DFT results

Calculations on Li4YNbO6 (C2) with PBE yield a volume of 10.5 Å³ per atom.